Simulation summary

## Pb2ZrTiO6 (R3m, No. 160), Hf(Pb), substitutional 3a site bonded to 9 O, mean bond length at the site 2.77 Å, chemical-potential limit that minimises the formation energy, μ_Hf − μ_Hf(elemental) = -6.42 eV, μ_Pb − μ_Pb(elemental) = 0 eV
r2SCAN with HSE06 band edges + a polaron self-interaction correction results
remark: a lower state may be missing; not checked against measurements
defect formation energy of the +1 charge state for EF at the valence band edge: 1.04 eV

## aqueous cleavage of the Ge-Ge bond of Ge(GeH3)(OH)2-GeH3 (a cluster model of germanium) by water (helped by F⁻), extra explicit H2O: 3, etchant: 1 mol/L, pathway: direct, no adduct
PBE0-D3(BJ)/SMD//B3LYP-D4 results
remark: this method missed its lab check; in ωB97M-V/SMD it lies below a neighboring minimum, so is no barrier from that side
Gibbs free energy of the second transition state (H transfer) relative to the separated reactants at 25 °C: 110.9 kJ mol⁻¹

## one H2 molecule on free-standing monolayer 1H-MoS2 with one S vacancy in the upper face
RPBE-D3(0) on r2SCAN+rVV10 geometries results
remark: r2SCAN+rVV10 missed its lab check on the few such cases measured; the molecule can also react with the sheet
adsorption energy (in its physisorption well on the upper side, negative if bound): -0.086 eV

## neutral He atom interacting with a neutral Re atom in vacuum, lowest-energy state found, classical scattering from the repulsive branch, He incident on Re at rest, as a function of laboratory energy
scalar-relativistic r2SCAN results
remark: not checked against measurements
stopping cross section due to elastic nuclear collisions at 102 eV: 7.23 eV Å²
stopping cross section due to elastic nuclear collisions at 306 eV: 11.4 eV Å²
stopping cross section due to elastic nuclear collisions at 1021 eV: 16.5 eV Å²
stopping cross section due to elastic nuclear collisions at 3064 eV: 19.9 eV Å²

## fcc Ag STGB (Σ = 59, rotation axis [1-10], GB plane (553))
RPBE results
remark: not checked against measurements
separation work: 0.86 J/m2

## quartz (SiO2) (P3221, No. 154), As(O), total magnetic moment 0 μB for q = +1 and 1 μB for q = 0
DFT-r2SCAN results
remark: the spin is unsure; a lower state was found; such values missed their lab check
PL FWHM (0 K, electron capture, initial charge +1): 0.58 eV
free-to-bound emission linewidth at 0 K (hole capture in charge state 0): 0.53 eV

## bare a-InGaZnO4, reacted SiCl4 (split into Cl3Si (on O and Zn) and Cl (on Ga)), at a coverage of 0.86/nm²
r2SCAN on r2SCAN+rVV10 geometries results
remark: one small patch, and a learned potential made the glass; other products may be lower
change in vacuum level on adsorption (after minus before): -0.04 eV

## amorphous Si3N4 (NH2: 4.3 nm⁻², NH: 4.3 nm⁻²), Cl atom (bonded to Si; accepting an H bond from N; one of 2 alike) of intact adsorbed SiCl4, at a coverage of 0.86/nm²
r2SCAN on r2SCAN+rVV10 geometries results
remark: one small patch, and a learned potential made the glass; the surface is metastable, as it has a lower form; a bond of the surface opens
Bader charge on Cl in the ground state: -0.75 e
final-state partial charge on Cl from Bader analysis, including the charge of the core hole: 0.00 e
Bader electrons gained by the adsorbate upon core-hole creation (overestimates the charge transfer): 0.14

## amorphous oxide with a metal composition of In:Ga:Zn = 1:1:2, Zn atom (bonded to 4 O; 2.59 Å from the defect) at interstitial H (charge -1; as H on metal; nearest metals Zn at 1.6 Å, Zn at 1.9 Å, Zn at 2.6 Å, Ga at 2.8 Å and Zn at 3.2 Å)
HSE06 on r2SCAN geometries results
remark: such values missed their lab check; a learned potential made the glass; usually not the lowest form at this charge
⁶⁷Zn quadrupole coupling C_Q (eQV_zz/h): -15.2 MHz

## the reaction CH3CH* → CH2CH* + H* on Si-terminated tetragonal MoSi2(112)
harmonic transition-state theory on optB88-vdW//rev-vdW-DF2 results
remark: the same calculation in rev-vdW-DF2 missed its lab check on barriers
200 °C forward rate constant, log10(k/s⁻¹): 2.0
300 °C forward rate constant, log10(k/s⁻¹): 3.9
400 °C forward rate constant, log10(k/s⁻¹): 5.2
lg(k_rev/s⁻¹) at 300 °C, site-normalised, unit coverages: 2.0

## calcium-doped ZrO2, monoclinic P21/c polymorph, 3.12% cation-site substitution, 1.56% of O sites vacant as compensation, -2% biaxial strain relative to the polar phase's (001) plane, lowest-energy orientation for this phase, one Zr31CaO63 SQS cell
r2SCAN+rVV10 results
Bader charge of Ca (average): 1.56 e
Bader charge of Zr (average): 2.67 e
Bader charge of O (average): -1.34 e

## [Fe(H2O)6]³⁺ + C2H4N4 ⇌ [Fe(C2H5N4)(OH)(H2O)4]³⁺ + H2O in water, ligand, in any protonation state: 3-amino-1,2,4-triazole
r2SCAN-D4/SMD//B3LYP-D4 with 12 explicit outer waters results
remark: the same calculation in ωB97M-V/SMD missed its lab check; the method's mean absolute error on like measurements is 1.9 log units
log K for binding at 25 °C: 2.3

## gas-phase reaction PbEt4 → PbEt3 + Et
a collision-limit estimate on r2SCAN-D4//PBE0-D3(BJ) results
remark: not checked against measurements
common logarithm of an upper bound on the high-pressure-limit rate constant in s⁻¹ at 200 °C: -0.6
common logarithm of an upper bound on the high-pressure-limit rate constant in s⁻¹ at 300 °C: 2.9
common logarithm of an upper bound on the high-pressure-limit rate constant in s⁻¹ at 400 °C: 5.4

## hcp Ru, ruthenium-vacancy-assisted migration of ruthenium-site gallium, path: the lowest for long-range travel
DFT-r2SCAN results
remark: a rival form or path lies close; the same calculation in PBEsol missed its lab check
activation volume for migration (positive when the barrier increases with pressure): 2.1 Å³
biaxial strain sensitivity of the activation energy for migration, (001) plane, tension positive: -73 meV/%
smallest signed change in migration barrier per unit tensile strain over all orientations, uniaxial stress along [100]: -62 meV/%
largest (most positive) strain coefficient of the migration energy among orientations, under uniaxial tension along [100]: 43 meV/%

## gaseous ZrCp(NH2)3, name: triamido(cyclopentadienyl)zirconium
ωB97X-D3(BJ) results
E_ZPE: 4.335 eV

## the gas-phase dissociation CuCl → Cu + Cl
CCSD(T)//ωB97X-D3(BJ) results
remark: not checked against measurements
bond dissociation energy at 0 K: 3.74 eV

## reaction chain-C6* → CCCC* + C2* on Si-terminated PtSi(011) (axes b < a < c), chain-C6: a chain of bare carbon atoms
rev-vdW-DF2 results
remark: not checked against measurements
energy change of the surface reaction, each species adsorbed on its own: 0.92 eV

## amorphous oxide with a metal composition of In:Ga:Zn = 4:1:1, O atom (bonded to 3 In and 1 Zn at 2.05 to 2.19 Å), pristine, quenched model 3
HSE06 on r2SCAN geometries results
remark: such values missed their lab check; a learned potential made the glass
¹⁷O quadrupolar coupling constant C_Q: -2.94 MHz

## gaseous GeF(NH2)3⁺, doublet, cation of: triaminofluorogermane
ωB97X-D3(BJ) results
Ge–F separation: 1.705 Å
minimum center–ligand bond length r(Ge–N): 1.767 Å
max. central atom-ligand distance d(Ge-N): 1.841 Å
smallest fluorine–germanium–nitrogen angle: 105 degrees
maximum F–Ge–N valence angle: 124 degrees
smallest N–Ge–N bond angle: 91 degrees

## Al/Sc-terminated Al3Sc(111) with one Sc atom 4.9 Å below the surface replaced by Cl, structural relaxation displaces chlorine from the site
rev-vdW-DF2 results
vertical position of Cl above the clean surface's outermost atoms: -4.13 Å
displacement Δr of Cl from its nominal lattice site: 1.06 Å
distance from the chlorine atom to its nearest aluminum neighbor: 2.39 Å
distance from the chlorine atom to its nearest scandium neighbor: 2.91 Å
Bader charge on Cl: -1.20 e
maximum relaxation distance of any host atom: 0.35 Å

## magnesium-doped wurtzite ZnO (4.17% of cation sites), zero external stress, random alloy modelled by one Zn46Mg2O48 SQS
DFT-r2SCAN results
remark: not checked against measurements
a-axis length: 3.237 Å
c-axis lattice parameter: 5.209 Å

## W (Im-3m, No. 229), freestanding (110) thin film (t = 2.92 nm), [001] transport, 13 ML slab, 300 K
DFT-r2SCAN results
remark: not checked against measurements
ballistic conductance divided by width (Gb/W): 36.7 G₀/nm
ballistic Landauer conductance per cross-sectional area G/A: 0.975 ×10¹⁵ S/m²
ballistic conductance per area normalized to the bulk value: 1.11
conductivity normalised by its bulk value at the same constant τ: 0.985

## MoOCl4* on the Mo/N-terminated β-Mo2N(001) surface
rev-vdW-DF2 results
remark: this method missed its lab check; some starts fell apart, so it may be short-lived
binding energy to the surface (negative if bound): -6.29 eV
ΔEf [Mo(s), HCl(g), H2O(g), H2(g) reference]: -7.09 eV

## gas-phase reaction GaMe3(OMe2) → GaMe3 + Me2O
a collision-limit estimate on CCSD(T)//PBE0-D3(BJ) results
remark: not checked against measurements
common logarithm of an upper bound on the high-pressure-limit rate constant in s⁻¹ at 200 °C: 11.7
common logarithm of an upper bound on the high-pressure-limit rate constant in s⁻¹ at 300 °C: 12.6

## gas-phase reaction SiMe(OMe)3 → SiHMe(OMe)2 + HCHO
transition-state theory on ωB97M-V//PBE0-D3(BJ) results
remark: not checked against measurements
log10 k∞ (s⁻¹) at 200 °C: -21.4
log10 k∞ (s⁻¹) at 300 °C: -15.4
log10 k∞ (s⁻¹) at 400 °C: -11.2

## extra Cu atom in OSG (SiCOH) in which one quarter of the bridges are CH2, q = 0, mean over supercells
DD-PBE0 on r2SCAN geometries results
remark: not checked against measurements; the glass is a bond-switching model; a saddle is unconfirmed
diffusion barrier for 10 Å of travel starting at the global-minimum site: 0.95 eV

## gas-phase dissociative ionization e⁻ + Si(OH)(OtBu) → Si(OtBu)⁺ + OH + 2 e⁻
ωB97M-V//ωB97X-D3(BJ) results
remark: not checked against measurements
thermochemical reaction threshold ΔE(0 K): 11.05 eV

## bare Si(001)-2×1 surface, reaction AsH3(g) → AsH2* + H* (dissociative adsorption; AsH2 goes to the Si atom and H to the Ge atom) at the two atoms of one dimer (bare Si and bare Ge), 2.36 nm² slab cell
r2SCAN+rVV10 results
remark: this method missed its lab check on barriers
activation barrier from the adsorbed state: 0.72 eV
transition-state energy relative to the separated reactants: -0.36 eV
reverse barrier height Eb,rev: 1.73 eV

## adsorbed NF3 on bare Ir(111), non-dissociative adsorption, θ = 0.98 nm⁻²
r2SCAN+rVV10 results
remark: at best metastable, as a reacted form is lower in r2SCAN+rVV10
shortest N_ads–Ir_surf bond distance: 2.03 Å
largest F-N bond length change upon adsorption: 0.017 Å

## hydroxylated m-ZrO2 (-111) surface, bridging OH density 4.5 nm⁻², lateral cell area of 1.33 nm²
r2SCAN+rVV10 results
vacuum-referenced VBM of the slab's upper half: -6.50 eV
CBM of the slab's upper half vs. vacuum: -2.13 eV

## (OH + H)/Si(100)-(2×1) (one pair per dimer, all OH on one side of the row), C atom (in C4F5; bonded to 2 C and F) of reacted hexafluorobutadiene (split into C4F5 (on Si) and F (on Si)), at a coverage of 0.85/nm²
r2SCAN on r2SCAN+rVV10 geometries results
remark: other products may be lower
Bader charge on C in the ground state: 0.79 e
final-state partial charge on C from Bader analysis, including the charge of the core hole: -0.54 e
Bader electrons gained by the adsorbate upon core-hole creation (overestimates the charge transfer): 0.18

## transition state for diffusion of O into the Si-terminated tetragonal WSi2(112) surface, 1.2 O/nm², most stable surface site ↔ most stable subsurface site within the top 2.15 Å
rev-vdW-DF2 results
lower of the two O vibrational frequencies perpendicular to the path (host atoms fixed): 293 1/cm
ν⊥(O) (higher of two modes perpendicular to the path, fixed host): 504 1/cm